r2SCAN meta-GGA run on VW2N3 in R32, R32 order with 42% unlike pairs (remark: doubtful: it includes the strain energy of another functional's geometry) finished: formation energy = -0.64 eV/atom
DFT (PBEsol) run on ordered BaZr0.5Ti0.5O3 in Fm-3m finished: formation energy = -3.31 eV/atom
SevenNet-l3i5 (machine-learned potential) run on TaAl2 in Fm-3m finished: formation energy = 0.61 eV/atom
PBE+D3(BJ) run on Ga2AlN3 in P3m1, P3m1 order with 33% unlike pairs (remark: doubtful: it includes the strain energy of another functional's geometry) finished: formation energy = -0.86 eV/atom
DFT (PBE) run on CoPtSi2 in P4/mmm (remark: doubtful: it includes the strain energy of another functional's geometry) finished: formation energy = -0.24 eV/atom
rev-vdW-DF2 run on ordered Sn0.5Ge0.5O in P4/nmm finished: formation energy = -1.32 eV/atom
PBE+U run on Cs4EuMg3F12 in R-3m finished: formation energy = -3.56 eV/atom
vdW-DF-cx run on HfNb2CN2 in I4mm (remark: doubtful: it includes the strain energy of another functional's geometry) finished: formation energy = -1.45 eV/atom
rVV10 run on 1T-vanadium diselenide finished: formation energy = -0.64 eV/atom
r2SCAN meta-GGA run on Pb5S2Se2Te in I-4m2 finished: formation energy = -0.42 eV/atom
DFT-LDA run on Al5Co2MnPtAu in Pm (remark: doubtful: it includes the strain energy of another functional's geometry) finished: formation energy = -0.56 eV/atom
DFT-LDA run on ordered K0.5Na0.5Fe2As2 in Cmmm, spins ferromagnetic (remark: doubtful: it includes the strain energy of another functional's geometry) finished: formation energy = -0.30 eV/atom
PBE+U run on K2Co2F7 in C2 finished: formation energy = -2.62 eV/atom
MACE-MPA-0 (machine-learned potential) run on Cu2MgHfS4 in P-3m1 finished: formation energy = -0.79 eV/atom
r2SCAN meta-GGA run on BeSeO4 in I-4 finished: formation energy = -1.43 eV/atom [experiment: BeSeO4 (phase not stated): formation enthalpy -892.4 kJ/mol (298 K)]
optB88-vdW run on SnMoS4 in P-6m2 finished: formation energy = -0.50 eV/atom